Task: estimate the DFT (r2SCAN) result for Ti4CrTc5 (space group P4/mmm).
Answer: average Bader charge of Ti 1.29 e, average Bader charge of Cr 0.54 e and average Bader charge of Tc -1.14 e

Task: estimate the DFT (r2SCAN) result for Mo5Al22 (space group Fdd2).
Answer: average Bader charge of Mo -2.26 e and average Bader charge of Al 0.51 e

Q: What does DFT (r2SCAN) give for Rh₅TiSc₆ (space group Cmmm)?
A: The average Bader charge of Sc is 1.49 e, the average Bader charge of Ti is 0.41 e and the average Bader charge of Rh is -1.88 e.

Q: What does DFT (r2SCAN) give for ZnZr₄ (space group I4/m)?
A: The average Bader charge of Zr is 0.30 e and the average Bader charge of Zn is -1.17 e.

Task: estimate the DFT (r2SCAN) result for CuMg2AlSe4 (space group I-42m).
Answer: average Bader charge of Cu 0.43 e, average Bader charge of Mg 1.65 e, average Bader charge of Al 2.22 e and average Bader charge of Se -1.49 e

Q: What does DFT (r2SCAN) give for FeLa₃ (space group Cmcm)?
A: The average Bader charge of La is 0.51 e and the average Bader charge of Fe is -1.53 e.

Q: What does r2SCAN+rVV10 give for NpH₂F₄ (space group P2/m)?
A: The average Bader charge of Np is 2.82 e, the average Bader charge of H is 0.01 e and the average Bader charge of F is -0.71 e.

Task: estimate the r2SCAN+rVV10 result for PaAu₂Rb₂Te₄ (space group C2/m).
Answer: average Bader charge of Rb 0.80 e, average Bader charge of Au -0.50 e, average Bader charge of Pa 1.91 e and average Bader charge of Te -0.63 e

Task: estimate the r2SCAN+rVV10 result for YCBr (space group C2/m).
Answer: average Bader charge of Y 1.91 e, average Bader charge of C -1.17 e and average Bader charge of Br -0.74 e

Q: What does DFT (r2SCAN) give for Ni₉CaSi₃ (space group C2/m)?
A: The average Bader charge of Ca is 1.34 e, the average Bader charge of Ni is -0.23 e and the average Bader charge of Si is 0.25 e.

Task: estimate the DFT (r2SCAN) result for cesium trifluorostannate (space group Pnma).
Answer: average Bader charge of Cs 0.92 e, average Bader charge of Sn 1.54 e and average Bader charge of F -0.82 e

Q: What does DFT (r2SCAN) give for CdBa₃Te₂O₉ (space group P3̄m1)?
A: The average Bader charge of Ba is 1.62 e, the average Bader charge of Cd is 1.37 e, the average Bader charge of Te is 2.78 e and the average Bader charge of O is -1.31 e.

Q: What does r2SCAN+rVV10 give for HgCs₃Cl₅ (space group I4/mcm)?
A: The average Bader charge of Cs is 0.87 e, the average Bader charge of Hg is 0.85 e and the average Bader charge of Cl is -0.69 e.

Task: estimate the DFT (r2SCAN) result for CdHgCsF₆ (space group C2/m).
Answer: average Bader charge of Cs 0.95 e, average Bader charge of Hg 1.58 e, average Bader charge of Cd 1.52 e and average Bader charge of F -0.68 e

Q: What does DFT (r2SCAN) give for BiSnIn₆ (space group P4/mmm)?
A: The average Bader charge of In is 0.08 e, the average Bader charge of Sn is -0.18 e and the average Bader charge of Bi is -0.28 e.

Task: estimate the r2SCAN+rVV10 result for MnP2S6 (space group R3).
Answer: average Bader charge of Mn 1.33 e, average Bader charge of P 1.25 e and average Bader charge of S -0.64 e

Q: What does DFT (r2SCAN) give for TaTi₄Ge₃ (space group I4/mcm)?
A: The average Bader charge of Ti is 1.13 e, the average Bader charge of Ta is 0.33 e and the average Bader charge of Ge is -1.61 e.

Task: estimate the DFT (r2SCAN) result for TiSc₂Se₄ (space group C2/m).
Answer: average Bader charge of Sc 1.76 e, average Bader charge of Ti 1.44 e and average Bader charge of Se -1.24 e

Task: estimate the r2SCAN+U result for Fe₂LaSr₂O₇ (space group I4/mmm).
Answer: average Bader charge of Sr 1.60 e, average Bader charge of La 2.18 e, average Bader charge of Fe 1.93 e and average Bader charge of O -1.32 e

Q: What does r2SCAN+rVV10 give for La₆PTe₃S₂ (space group C2/m)?
A: The average Bader charge of La is 1.54 e, the average Bader charge of P is -1.98 e, the average Bader charge of Te is -1.35 e and the average Bader charge of S is -1.60 e.

Q: What does DFT (r2SCAN) give for Ru₇Mg₂O₁₈ (space group P1̄)?
A: The average Bader charge of Mg is 1.78 e, the average Bader charge of Ru is 2.00 e and the average Bader charge of O is -0.98 e.

Q: What does DFT (r2SCAN) give for Al₄Pt₂Fe (space group R3̄m)?
A: The average Bader charge of Fe is -0.34 e, the average Bader charge of Pt is -3.83 e and the average Bader charge of Al is 2.00 e.

Task: estimate the DFT (r2SCAN) result for AuPd₂La₂ (space group Cmmm).
Answer: average Bader charge of La 1.52 e, average Bader charge of Pd -0.93 e and average Bader charge of Au -1.19 e

Task: estimate the DFT (r2SCAN) result for Zr5Al2Sn (space group I4/mcm).
Answer: average Bader charge of Zr 0.88 e, average Bader charge of Al -1.27 e and average Bader charge of Sn -1.86 e

Task: estimate the DFT (r2SCAN) result for RuY₆O₁₂ (space group R3̄).
Answer: average Bader charge of Y 2.23 e, average Bader charge of Ru 2.28 e and average Bader charge of O -1.31 e

Task: estimate the DFT (r2SCAN) result for InZn₄La₂Si₃ (space group P4̄m2).
Answer: average Bader charge of La 1.49 e, average Bader charge of Zn -0.10 e, average Bader charge of In -0.21 e and average Bader charge of Si -0.78 e

Q: What does r2SCAN+rVV10 give for BaIn2P2 (space group P21/m)?
A: The average Bader charge of Ba is 1.37 e, the average Bader charge of In is 0.58 e and the average Bader charge of P is -1.27 e.

Task: estimate the DFT (r2SCAN) result for Co₆MoTi (space group Pmm2).
Answer: average Bader charge of Ti 1.39 e, average Bader charge of Mo 0.52 e and average Bader charge of Co -0.32 e

Q: What does DFT (r2SCAN) give for Cu₄Y₃As₄O₂ (space group I4/mmm)?
A: The average Bader charge of Y is 2.01 e, the average Bader charge of Cu is 0.14 e, the average Bader charge of As is -0.94 e and the average Bader charge of O is -1.42 e.

Task: estimate the DFT (r2SCAN) result for Sn₂Sc₆CO (space group Fm3̄m).
Answer: average Bader charge of Sc 1.44 e, average Bader charge of Sn -2.30 e, average Bader charge of C -2.43 e and average Bader charge of O -1.59 e

Task: estimate the DFT (r2SCAN) result for La2RhAg (space group P21/m).
Answer: average Bader charge of La 1.30 e, average Bader charge of Rh -1.59 e and average Bader charge of Ag -1.00 e

Task: estimate the DFT (r2SCAN) result for Mg₄La₅Ca (space group P4/mmm).
Answer: average Bader charge of La 0.44 e and average Bader charge of Mg -0.71 e